With PBE, we obtain for the $\mathrm{F_{O}}$ defect (next to 3 Cd and 1 Sn) in inverse spinel cadmium stannate in Imma, no. 74 (1 of 16 replaced) a lattice constant a of 6.577 Å, a lattice constant b of 6.552 Å, a lattice constant c of 9.605 Å, a mean distance from the doped site to its 4 nearest neighbours of 2.376 Å and a change in volume per atom of 1.621 %.
Calculations on a (0001) film of In$_3$Ag$_2$ (thickness ≈ 12 Å, Al substituted for the outermost In) with LDA yield a work function of 4.51 eV.
With PBEsol, we obtain for the (100) surface of Y2Sc3N5 in C2/m (9.5 Å film) a mean distance to the nearest neighbour of 2.135 Å, a distance between the film's outermost nuclei of 8.207 Å and a shortest distance between two atoms of 1.989 Å.
Calculations on monoclinic ordered AlP$_{0.4}$As$_{0.6}$ in Cm, no. 8 with PBE0@PBE yield a calculated band gap of 2.72 eV.
Calculations on TaNiAl2 in I-4m2 with PET-OMat-S (machine-learned potential) yield an energy of formation of -0.22 eV per atom.
With LDA, we obtain for orthorhombic ReHf$_2$WSe$_8$ in Pmm2, no. 25 a density of states within about 0.4 eV of the Fermi level of 0.436 states/eV per atom.
Calculations on monoclinic ordered Mg$_{0.375}$Zn$_{0.625}$Te in Cm, no. 8 with PET-MAD-S 1.6 (machine-learned potential) yield a shear modulus (Hill average) of 17.40 GPa, a Young's modulus (Hill average) of 45.84 GPa, a highest zone-centre vibration of the computed cell of 270.9 cm⁻¹ and an energy of mixing from MgTe and ZnTe in the P63mc structure of 12.57 meV/atom.
Calculations on the $\mathrm{H_{i}}^{0}$ defect in WC-type niobium nitride in P-6m2, no. 187 (-0.8% biaxial strain in the (0001) plane, 36-atom supercell) with PBE yield a largest shift of a host atom of 0.059 Å.
With HSEsol, we obtain for a (11-20) slab of trigonal ordered Hg$_{0.5}$Zn$_{0.5}$S in P3m1, no. 156 (3.9 Å thick layer) an ionization potential of 6.77 eV.
Calculations on the $\mathrm{V_{Hf}}^{0}$ defect in orthorhombic WHfO$_5$ in Pmma, no. 51 (cell size N$_{atoms}$ = 28) with PBEsol yield a net spin moment of the cell of 4 μB.
Calculations on the (11-20) surface of NiPt in R-3m (8.1 Å film) with PBE yield a net moment of 0.59 μB per atom.
Calculations on Heusler AlMn$_2$V in Fm-3m, no. 225 with PBEsol (remark: doubtful) yield a lattice constant a of 5.742 Å, a density of 6.590 g/cm³, a mean distance to the nearest neighbour of 2.486 Å and a shortest distance between two atoms of 2.486 Å. When AlMn2V (Fm-3m) is measured, a = 5.897 Å (L2_1).
With rev-vdW-DF2, we obtain for a sheet of orthorhombic BN (boron nitride) in Fmm2, no. 42 (1L) a mean electron mass of 0.96 electron masses.
Calculations on the $\mathrm{V_{Al}}^{0}$ defect (site 2 of 3) in rhombohedral Al$_5$InN$_6$ in R3, no. 146 (supercell size: 24 atoms, reference: pure elements) with r²SCAN yield a defect formation energy of 9.58 eV.
Calculations on rhombohedral Fe$_3$Bi$_3$S$_8$ in R-3m, no. 166 with HSE06 yield a net moment of 0.93 μB per atom.
With PBE, we obtain for the (100) surface of HfTiO4 in I-4m2 (5.8 Å film) an ionization potential of 6.56 eV.
With PBE, we obtain for a (11-20) film of LiGaTe$_2$ (lithium gallium telluride) (around 11 Å in thickness, indices relative to the ordered structure's axes, outermost Te exchanged for S) an electron affinity of 4.43 eV.
Calculations on a (100) film of PaSb$_2$ (protactinium diantimonide) (thickness ≈ 9 Å, As substituted for the outermost Sb) with PBEsol yield a calculated smallest direct gap of 0.236 eV.
Calculations on a (110) slab of cubic AlN (aluminum nitride) in F-43m, no. 216 (12.4 Å thick layer) with PBEsol yield an ionization potential of 5.72 eV. Measurements on AlN (P63mc) find an ionisation energy of 9.5 eV (air-exposed epitaxial film, unchanged after sputter and anneal, synchrotron ARUPS).
Calculations on NbMoSn2S5Se3 in Cm with r2SCAN+rVV10 (remark: doubtful: the cell and its end members may not have kept one structure) yield an energy of mixing from Nb2Sn2S5Se3 and Mo2Sn2S5Se3 in the Cm structure of -3.306 meV/atom.
Calculations on a (11-20) slab of hexagonal NbP (niobium phosphide) in P-6m2, no. 187 (6.6 Å thick layer) with PBEsol yield a density of states within about 0.2 eV of the Fermi level of 0.650 states/eV per atom.
Calculations on a (111) slab of cubic Li$_2$O (lithium oxide) in Fm-3m, no. 225 (16.0 Å thick layer) with PET-MAD-S 1.6+D3(BJ) (machine-learned potential) yield a surface energy of 1.02 J/m².
With PBEsol, we obtain for a (11-20) slab of trigonal GaAgSeTe in P3m1, no. 156 (5.8 Å thick layer) an ionization potential of 5.34 eV.
With vdW-DF-C09, we obtain for a (110) slab of tetragonal InRbS$_2$ in I-42d, no. 122 (5.2 Å thick layer) (remark: doubtful: it includes the strain energy of another functional's geometry) a surface energy of 0.31 J/m².
Calculations on the $\mathrm{V_{Co}}^{0}$ defect in monoclinic Al$_5$Co in P2/m, no. 10 (24-atom supercell under +2% (001) biaxial strain ({111} of the parent cubic lattice)) with PBE yield a density of states within about 0.4 eV of the Fermi level of 0.454 states/eV per atom.
With PBE, we obtain for a (100) slab of α-magnesium hydride in P4$_2$/mnm, no. 136 (11.3 Å thick layer) an ionization potential of 6.08 eV.
Calculations on monoclinic Al$_4$Ga$_5$InSb$_{10}$ in Pm, no. 6 with PBEsol yield an energy of formation of -0.10 eV per atom.
Calculations on a sheet of monoclinic Mo$_3$Se$_5$Te in Cm, no. 8 (2L) with PET-OMAD-S+D3(BJ) (machine-learned potential) yield a cleavage energy of 0.91 J/m².
With PBE, we obtain for a (11-20) slab of trigonal ordered In$_{0.5}$Ga$_{0.5}$Sb in P3m1, no. 156 (6.7 Å thick layer) (remark: doubtful: it includes the strain energy of another functional's geometry) a surface energy of 0.35 J/m².
Calculations on a (110) slab of zinc-blende gallium phosphide in F-43m, no. 216 (9.7 Å thick layer) with LAK yield an ionization potential of 5.75 eV. As measured, the (110) surface of GaP (F-43m) has an ionisation energy of 5.98 eV (single crystal, (110) face, 1x1 surface).
With r2SCAN+D3(BJ), we obtain for P substituting for Se in trigonal Se in P3221 (5.56% P) a lattice constant a of 4.215 Å, a lattice constant c of 5.025 Å, a mean distance from the doped site to its 2 nearest neighbours of 2.273 Å and a change in volume per atom of -5.401 %.
Calculations on the (111) surface of L12 Ni3Fe in Pm-3m (8.2 Å film) with PBE yield a work function of 4.98 eV.